At the r2SCAN+rVV10//rev-vdW-DF2 level, the reaction Br2* → 2 Br* on Al-terminated γ-TiAl(110) (remark: the same calculation in rev-vdW-DF2 missed its lab check; no saddle, as the path falls straight to the products; the slab's lower magnetic state isn't used; a reactant or product has no intact minimum) shows a barrier along the proposed path, relative to the gas-phase reactant of -1.63 eV.